Calculations on KCoO<sub>2</sub> in R-3m with PBE0 yield a calculated lowest direct bandgap of 4.950 eV.

With PET-MAD-S 1.6 (machine-learned potential), we obtain for Zr<sub>2</sub>Sn in P4/nmm an isotropic shear modulus μ (Hill approximation) of 37.44 GPa, a Young's modulus (Voigt–Reuss–Hill average) of 99.40 GPa, an elastic tensor component C<sub>11</sub> of 111.2 GPa, an elastic tensor component C<sub>12</sub> of 86.39 GPa, an elastic tensor component C<sub>13</sub> of 72.95 GPa and an elastic tensor component C<sub>33</sub> of 192.9 GPa.